r2SCAN gives AcCrAsH in P4/nmm an atomic volume of 19.3 Å³/atom.
HSE06 predicts that PdTcF6 in P4_2nm, no. 102 has an atomic volume of 14.7 Å³/atom.